Computed values

crystal & space group & case & theory & remark & result \\
\hline
CdSr$_2$O$_2$I$_2$ & No. 12 & - & r2SCAN-L & - & reciprocal of the direction-averaged inverse hole effective mass 1.231 m0 \\
Zn6SSe2Te3 & Pm & +3% biaxial strain in the (001) plane & DFT-PBEsol & - & reciprocal of the direction-averaged inverse hole effective mass 0.424 m0; strain energy 14.80 meV atom⁻¹; ⟨σ$_∥$⟩ (tension positive) 3.212 GPa \\
NaClF & No. 139 & (110) biaxial strain, ε = +0.8% & PBEsol+D3(BJ) & - & reciprocal of the direction-averaged inverse hole effective mass 1.799 m0 \\
HfNa$_2$Cs$_2$Se$_4$ & No. 21 & - & DFT-r2SCAN & - & reciprocal of the direction-averaged inverse hole effective mass 1.416 m0 \\
CuNCO & No. 11 & - & DFT (LDA) & - & reciprocal of the direction-averaged inverse hole effective mass 1.758 m0 \\
CaLa2SnO6 & R-3 & - & WC & - & reciprocal of the direction-averaged inverse hole effective mass 1.380 m0 \\
B$_2$Sc$_3$N$_4$P & No. 119 & - & DFT-r2SCAN & - & reciprocal of the direction-averaged inverse hole effective mass 0.613 m0 \\
SiN2 & Pa-3 & -2.4% uniaxial strain along [001] & GFN1-xTB (tight binding) & doubtful & reciprocal of the direction-averaged inverse hole effective mass 1.192 m0 \\
Ga$_2$ZnSeTe$_3$ & No. 5 & - & DFT-r2SCAN & doubtful & reciprocal of the direction-averaged inverse hole effective mass 0.281 m0 \\
Al$_3$Ga$_5$As$_8$ & No. 160 & uniaxial strain ∥ [11$\bar{2}$0]: +1% & DFT-r2SCAN & - & reciprocal of the direction-averaged inverse hole effective mass 0.188 m0; strain energy 0.807 meV atom⁻¹; uniaxial stress (tension positive) 1.184 GPa \\
La$_2$MgSiSe$_6$ & No. 148 & - & DFT-r2SCAN & - & reciprocal of the direction-averaged inverse hole effective mass 0.456 m0 \\
ScAl4N5 & Immm & -3.6% biaxial strain in the (001) plane, other dimensions held & DFT-PBEsol & - & reciprocal of the direction-averaged inverse hole effective mass 0.521 m0; median optical transition energy E$_{med}$ 8.619 eV; ⟨σ$_∥$⟩ (tension positive) -26.93 GPa \\
magnesium tetraboride (MgB$_4$) & No. 62 & (100) biaxial strain, ε = -1.2% & SCAN+rVV10 & - & reciprocal of the direction-averaged inverse hole effective mass 0.223 m0 \\
BaMg2P2 & I4/mmm & - & DFT-PBEsol & - & reciprocal of the direction-averaged inverse hole effective mass 0.493 m0 \\
CsPbI3 & Cmcm & - & AM05 & doubtful & reciprocal of the direction-averaged inverse hole effective mass 0.538 m0 \\
Pb3Zn2Se2Te3 & R3m & - & DFT-r2SCAN & - & reciprocal of the direction-averaged inverse hole effective mass 0.565 m0 \\